formula, symmetry, method, mean atomic volume [Å3/atom]
Sc3As2S, "C2/m, No. 12", PBEsol, 18.9
Cs2KHSe2O8, "C2/m, No. 12", MACE-MPA-0 (machine-learned potential), 19.5
FeCo5Pd, "R3m, No. 160", MACE-MPA-0 (machine-learned potential), 11.9
Ti6Mo2AlCo3, "Cmmm, No. 65", EAM (force field), 15.7
Li2RaGeTe4, I-42m, r2SCAN, 33.6
Sr6Ca6SnSi5, "P-6, No. 174", r2SCAN, 31.2
KV2Br6, "P-31m, No. 162", PBEsol, 30.5
Rh6NiPt, "Cmmm, No. 65", r2SCAN, 13.6
PdPt3Ni4Sn8, "I4mm, No. 107", PET-OMat-S (machine-learned potential), 18.5
Lu4CS3, "Cmmm, No. 65", PET-OMAD-S (machine-learned potential), 17.9
Cs2Rb2K4PdPt3Te8, "P1, No. 1", PBEsol, 33.9
PtGeSb, "P2_1/c, No. 14", r2SCAN, 20.6